Computed values

HSE06 predicts that Nb on La's site in cubic La2O3 [Ia-3] (on the 24d site with 6 O neighbours at a mean 2.45 Å) (remark: less sure for a partly filled d or f shell; r2SCAN misplaces the host's 4f levels; the host's gap may be too narrow) has an acceptor ionization energy (-1/0) of 4.56 eV and an acceptor level (-1/0) below E_c of 0.38 eV.
r2SCAN+rVV10 with HSE06 band edges gives erbium at the zinc position in zinc blende ZnTe (remark: the carriers may be the host's own; spin-orbit coupling matters here, and is left out; this method missed its lab check; 4f levels left out) a transition level (-1/+1) above E_v of 2.00 eV and a transition level (-1/+1) below E_c of 0.32 eV.
r2SCAN with HSE06 band edges predicts that iridium at the aluminum position in GaAl7N8 [Cm, No. 8] (ordered-alloy cell, site 4b, N coordination number 4, mean interatomic distance to these N atoms 1.89 Å) (remark: spin-orbit coupling matters here, and is left out; less sure for a partly filled d or f shell; the host's gap may be too narrow) has a double donor level (+1/+2) above E_v of 1.61 eV, a double donor level (+1/+2) below E_c of 3.62 eV, a donor level (0/+1) above E_v of 2.34 eV, a donor ionization energy (0/+1) of 2.89 eV, an acceptor ionization energy (-1/0) of 3.29 eV and an acceptor level (-1/0) below E_c of 1.94 eV.
HISS predicts that Si on Hf's site next to interstitial H in monoclinic HfO2 [P21/c] (net spin 1 μB at charge 0 and 0 μB at charge -1) (remark: one charge is never the lowest (negative U); this method missed its lab check) has an acceptor ionization energy (-1/0) of 2.92 eV and an acceptor level (-1/0) below E_c of 3.66 eV.